formula & case & theory & remark & result \\
\hline
aqueous-phase rupture of the Si–Ge linkage in SiH$_{3}$-GeH$_{3}$, a cluster mimicking SiGe, by HF$_{2}$⁻ in the presence of NH$_{4}$⁺ & associative route in 1 M pre-associated etchant with 3 extra explicit solvent waters & ωB97M-V/SMD//B3LYP-D4 & this method missed its lab check; no saddle was found, so a constrained structure stands in for it & electronic energy of the second transition state relative to the separated reactants (Si-Ge breaks) 37.1 kJ/mol \\
α-cristobalite SiO2(101) with 4.9 single silanols per nm² & band of the O-H stretch of hydrogen-bonded OH bonded to Si (one mode per cell) at the reacting site before the step O-Ru(C5H5)* + HCOOH → O-Ru(O2CH)* + CpH (earlier: RuCp2 binds at O-H and loses Cp as CpH), 1.6 nm² cell & r2SCAN+rVV10 & - & mean length of the stretching bonds 0.977 Å; Cartesian force constant between the bond's two atoms (along the bond) 43.5 eV/Å²; hydrogen-bond length from H to O 2.10 Å \\
reconstructed amorphous Al$_{2}$O$_{3}$ with F & recoil ejection of AlF from the surface, outward-normal kick to the whole AlF group incl. shared ligands, 4 Al-O, 1 Al-F and 1 F-Al bonds to the surface, Al 2.99 Å below the highest atom, 1.11 nm² cell, 0 K & r2SCAN meta-GGA & a learned potential made the glass & mean Bader charge of the Al bonded to it (before the kick) 2.51 e; mean Bader charge of the F bonded to it (before the kick) -0.89 e; mean Bader charge of the O bonded to it (before the kick) -1.65 e \\
a C dangling bond (backed by three Si) near the interface of SiO2 on the polar faces of 4H-SiC & 0.8 Å into the 4H-SiC from interface 2, the C face, (000-1), of 4H-SiC against SiO2, total charge 0, reaction: C-F → bare C + F in a nearby bond & HISS + transition-state theory with a kT/h prefactor & one path at one site in one model; the products have a lower arrangement; a lower spin state wasn't relaxed; not checked against measurements & log10 of the reverse rate per second (at 125 °C) 9.6; log10 of the reverse rate per second (at 400 °C) 11.2 \\
(100) surface of molybdenum, initially bare, with 1.3 fluorine atoms added per square nanometer & recoil ejection of MoF from the surface, kick along the outward normal to the group MoF as a whole with ligands that it shared with its neighbours, which has 9 Mo-Mo and 1 F-Mo bonds to the surface and whose Mo lies 1.69 Å below the highest atom, 0.79 nm² cell at 0 K & r2SCAN molecular dynamics & this method missed its lab check on differences between elements' cohesive energies; the threshold for a recoil of one of its atoms alone could be quite different & threshold recoil energy 7.72 eV; ratio of the threshold recoil energy to the frozen-atom removal energy 1.03 \\
Mg_W in a-W$_{39}$Si$_{23}$N$_{38}$ & sample mean, one value per site & PBEsol on r2SCAN geometries & not checked against measurements; a learned potential made the glass; some hops don't start from their lowest state; some hops end in hardly any well; sites were chosen for an easy hop of the host's atom & barrier to hop into a neighbouring W vacancy 0.46 eV \\
aqueous [CeF3(OH)(H2O)3] & pentagonal bipyramidal, singlet & ωB97M-V/SMD//B3LYP-D4 with no outer waters & - & HOMO energy -11.078 eV; LUMO energy (may be a diffuse state) -0.812 eV; continuum solvation energy -190.4 kJ/mol; dipole moment 9.46 D \\
fluorinated bixbyite Y2O3(111), with 9.3 F per nm² & etch step *YF3 + *O + HF(g) + H2O(g) → *YF3-F + *O-H + H2O(g) (HF splitting its H-F bond over YF3 and O, with H2O as the proton's relay), 1.94 nm² cell & rev-vdW-DF2//r2SCAN+rVV10 & not checked against measurements; the surface has many forms, and lower ones may exist & activation barrier (from the adsorbed state) 0.96 eV; transition-state energy (relative to the separated reactants) -0.45 eV; reverse barrier (from the adsorbed products) 0.41 eV \\
amorphous indium gallium oxide with an atomic In:Ga ratio of 2:1 & O atom (neighbours Ga at 1.91 Å (which has 4 O), Ga at 1.98 Å (5 O), In at 2.27 Å (6 O), In at 2.40 Å (3 O); 2.51 Å from the defect) at an O vacancy with one H 2.6 Å away (charge -1; as H on metal; the missing O was bonded to 2 In and 1 Ga; the metals nearest to the vacant site are In at 1.4 Å, In at 1.9 Å, Ga at 2.2 Å, In at 3.4 Å and In at 3.4 Å) & HSE06 ΔSCF on r2SCAN geometries & not checked against measurements; a learned potential made the glass; metals trap two of the electrons, and in HSE06 such forms are almost never as stable as charge +1; without the cell's charged background, about 0.2 eV higher per unit of positive charge & core-level O 1s binding-energy shift (relative to its element's mean in the defect-free film) 0.29 eV \\
Ti adatom on freestanding pristine 1H-WSe$_{2}$ monolayer, biaxially stretched by 4% & - & rev-vdW-DF2 on r2SCAN+rVV10 geometries & the same calculation in r2SCAN+rVV10 missed its lab check; may not be converged & energy relative to the free atom (at the transition state for passing through) -2.05 eV \\
amorphous indium zinc oxide with an atomic In:Zn ratio of 1:2 & O atom (bonded to 2 In and 2 Zn; 3.56 Å from the defect) at an O vacancy holding two H (charge +2; as one H on metal and a hydroxyl; the missing O was bonded to 2 In and 2 Zn; nearest metals Zn at 1.9 Å, In at 2.4 Å, Zn at 2.7 Å, In at 2.7 Å and Zn at 3.1 Å) & LAK on r2SCAN geometries & such values missed their lab check; a learned potential made the glass & quadrupole coupling C_Q of ¹⁷O -2.51 MHz \\
β-silicon nitride & complex of Mg at the Si position and Ti at the Si position (MgSi–TiSi), overall spin moment 0 μB when the defect charge is 0, 1 μB when it is -1, metastable arrangement when it is -1 & HSE06 hybrid DFT & from an extrapolated curve; such values missed their lab check & relaxation energy (charge 0, from the geometry of charge -1) 1.69 eV \\